First-principles data

At the r²SCAN level, ZrPd6Ga (Amm2) (+1.5% biaxial strain in the (001) plane) shows a volume of 15.6 A^3/atom.